DFT results

r2SCAN with semicore states gives a Zn atom (bonded to 4 O at 1.97 to 2.04 Å) in low-density amorphous InGaZnO4 (4.75 g/cm³) (quenched structure 4, no defects) (remark: such values missed their lab check; a learned potential made the glass) a ⁶⁷Zn NMR quadrupolar coupling parameter C_Q of 11.9 MHz.